Simulation summary

When W_B in cubic BP (neutral, 1 unpaired electron, 1e20 defects/cm³) is calculated with r2SCAN + T-matrix and Boltzmann transport (remark: this method missed its lab check; leaves out scattering by the defect's spin or reorientation; rough, as its electronic state depends on the k-points; the force constants are rough; sensitive to a small gap between the defect's levels), the mean phonon-defect scattering rate (1.5 THz) is 2.1 ns⁻¹, the mean phonon-defect scattering rate (2 THz) is 12 ns⁻¹, the mean phonon-defect scattering rate (3 THz) is 1000 ns⁻¹, the mean phonon-defect scattering rate (4 THz) is 110 ns⁻¹, the mean phonon-defect scattering rate (6 THz) is 110 ns⁻¹ and the mean phonon-defect scattering rate (8 THz) is 170 ns⁻¹. We ran PBEsol (partly with r2SCAN force constants) + T-matrix and Boltzmann transport on Sc_C in 4H-SiC (4H polytype, hexagonal (h) C site, charge +3, 2 unpaired electrons, Sc relaxed off the site, like an interstitial beside a vacancy, no free-carrier scattering, 1e20 defects/cm³) (remark: the same calculation in r2SCAN missed its lab check on dopants that give free carriers; the defect's scattering is probably a little low; leaves out scattering by the defect's spin or reorientation; from a small supercell, whose images affect the defect strongly) and found that its mean phonon-defect scattering rate (2 THz) is 1.3 ns⁻¹, its mean phonon-defect scattering rate (3 THz) is 12 ns⁻¹, its mean phonon-defect scattering rate (4 THz) is 230 ns⁻¹, its mean phonon-defect scattering rate (6 THz) is 120 ns⁻¹, its mean phonon-defect scattering rate (8 THz) is 200 ns⁻¹ and its mean phonon-defect scattering rate (12 THz) is 220 ns⁻¹. We ran PBEsol (partly with r2SCAN force constants) + T-matrix and Boltzmann transport on Cr_Zn in zincite (ZnO) (charge +2, 2 unpaired electrons, no free-carrier scattering, 1e20 defects/cm³) (remark: the same calculation in r2SCAN missed its lab check on dopants that give free carriers; the defect's scattering is probably a little low; leaves out scattering by the defect's spin or reorientation) and found that its mean phonon-defect scattering rate (1.5 THz) is 1.3 ns⁻¹, its mean phonon-defect scattering rate (2 THz) is 4.8 ns⁻¹, its mean phonon-defect scattering rate (3 THz) is 48 ns⁻¹ and its mean phonon-defect scattering rate (4 THz) is 55 ns⁻¹. We ran r2SCAN + T-matrix and Boltzmann transport on La_Sn in rutile SnO2 [P4_2/mnm] (charge -1, no free-carrier scattering, 1e20 defects/cm³) (remark: this method missed its lab check on dopants that give free carriers; the defect's scattering is probably a little low) and found that its mean phonon-defect scattering rate (1.5 THz) is 7.0 ns⁻¹, its mean phonon-defect scattering rate (2 THz) is 23 ns⁻¹, its mean phonon-defect scattering rate (3 THz) is 90 ns⁻¹, its mean phonon-defect scattering rate (4 THz) is 87 ns⁻¹, its mean phonon-defect scattering rate (6 THz) is 130 ns⁻¹ and its mean phonon-defect scattering rate (8 THz) is 110 ns⁻¹. When I on Si's site in diamond cubic Si [Fd-3m] (charge +2, 1 unpaired electron, no free-carrier scattering, 1e20 defects/cm³) is calculated with PBEsol (partly with r2SCAN force constants) + T-matrix and Boltzmann transport (remark: the same calculation in r2SCAN missed its lab check on dopants that give free carriers; leaves out scattering by the defect's spin or reorientation; from a small supercell, whose images affect the defect strongly), the mean phonon-defect scattering rate (1 THz) is 1.3 ns⁻¹, the mean phonon-defect scattering rate (1.5 THz) is 18 ns⁻¹, the mean phonon-defect scattering rate (2 THz) is 610 ns⁻¹, the mean phonon-defect scattering rate (3 THz) is 120 ns⁻¹, the mean phonon-defect scattering rate (4 THz) is 150 ns⁻¹ and the mean phonon-defect scattering rate (6 THz) is 110 ns⁻¹. When Ta_Zn in Ga1 In1 O4 Zn1 [R3m] (ordered model, charge +3, no free-carrier scattering, 1e20 defects/cm³) is calculated with HSE06 (partly with r2SCAN force constants) + T-matrix and Boltzmann transport (remark: the same calculation in r2SCAN missed its lab check on dopants that give free carriers; the defect's scattering is probably a little low; the real, disordered material conducts heat much less well), the mean phonon-defect scattering rate (0.5 THz) is 0.076 ns⁻¹ and the mean phonon-defect scattering rate (1 THz) is 1.8 ns⁻¹. We ran HSE06 (partly with r2SCAN force constants) + T-matrix and Boltzmann transport on Mn_In in bixbyite In2O3 (C2-symmetric In site, charge +1, 3 unpaired electrons, no free-carrier scattering, 1e20 defects/cm³) (remark: the same calculation in r2SCAN missed its lab check on dopants that give free carriers; the defect's scattering is probably a little low; leaves out scattering by the defect's spin or reorientation) and found that its mean phonon-defect scattering rate (0.5 THz) is 0.015 ns⁻¹, its mean phonon-defect scattering rate (1 THz) is 0.26 ns⁻¹, its mean phonon-defect scattering rate (1.5 THz) is 1.3 ns⁻¹, its mean phonon-defect scattering rate (2 THz) is 4.5 ns⁻¹, its mean phonon-defect scattering rate (3 THz) is 42 ns⁻¹ and its mean phonon-defect scattering rate (4 THz) is 56 ns⁻¹. When P_O in monoclinic HfO2 (threefold O site, charge +1, P relaxed off the site, like an interstitial beside a vacancy, no free-carrier scattering, 1e20 defects/cm³) is calculated with r2SCAN + T-matrix and Boltzmann transport (remark: this method missed its lab check on dopants that give free carriers; the defect's scattering is probably a little low; the host's anharmonic force constants fit less well than usual), the mean phonon-defect scattering rate (1.5 THz) is 7.9 ns⁻¹, the mean phonon-defect scattering rate (2 THz) is 33 ns⁻¹, the mean phonon-defect scattering rate (3 THz) is 75 ns⁻¹, the mean phonon-defect scattering rate (4 THz) is 87 ns⁻¹, the mean phonon-defect scattering rate (6 THz) is 130 ns⁻¹ and the mean phonon-defect scattering rate (8 THz) is 130 ns⁻¹. When N_i in zinc-blende InP [F-43m] (neutral, 1 unpaired electron, 1e20 defects/cm³) is calculated with HSE06 (partly with r2SCAN force constants) + T-matrix and Boltzmann transport (remark: the same calculation in r2SCAN missed its lab check; leaves out scattering by the defect's spin or reorientation; from a small supercell, whose images affect the defect strongly; rough, as an atom is too loosely held to be harmonic), the mean phonon-defect scattering rate (0.5 THz) is 0.069 ns⁻¹, the mean phonon-defect scattering rate (1 THz) is 1.9 ns⁻¹, the mean phonon-defect scattering rate (1.5 THz) is 52 ns⁻¹, the mean phonon-defect scattering rate (2 THz) is 51 ns⁻¹ and the mean phonon-defect scattering rate (3 THz) is 49 ns⁻¹. When Al_i in α-Ga2O3 (charge +3, no free-carrier scattering, 1e20 defects/cm³) is calculated with HSE06 (partly with r2SCAN force constants) + T-matrix and Boltzmann transport (remark: the same calculation in r2SCAN missed its lab check on dopants that give free carriers; the defect's scattering is probably a little low), the mean phonon-defect scattering rate (1.5 THz) is 13 ns⁻¹, the mean phonon-defect scattering rate (2 THz) is 46 ns⁻¹, the mean phonon-defect scattering rate (3 THz) is 300 ns⁻¹, the mean phonon-defect scattering rate (4 THz) is 180 ns⁻¹, the mean phonon-defect scattering rate (6 THz) is 170 ns⁻¹ and the mean phonon-defect scattering rate (8 THz) is 230 ns⁻¹. When P_Zn in zinc-blende ZnTe (charge +1, no free-carrier scattering, 1e20 defects/cm³) is calculated with r2SCAN + T-matrix and Boltzmann transport (remark: this method missed its lab check on dopants that give free carriers; the defect's scattering is probably a little low), the mean phonon-defect scattering rate (0.5 THz) is 1.5 ns⁻¹, the mean phonon-defect scattering rate (1 THz) is 100 ns⁻¹, the mean phonon-defect scattering rate (1.5 THz) is 66 ns⁻¹ and the mean phonon-defect scattering rate (2 THz) is 41 ns⁻¹. We ran r2SCAN + T-matrix and Boltzmann transport on La_In in hexagonal InN (neutral, 1e20 defects/cm³) (remark: this method missed its lab check) and found that its mean phonon-defect scattering rate (0.5 THz) is 0.052 ns⁻¹, its mean phonon-defect scattering rate (1 THz) is 0.93 ns⁻¹, its mean phonon-defect scattering rate (1.5 THz) is 7.3 ns⁻¹, its mean phonon-defect scattering rate (2 THz) is 63 ns⁻¹, its mean phonon-defect scattering rate (3 THz) is 35 ns⁻¹ and its mean phonon-defect scattering rate (4 THz) is 14 ns⁻¹.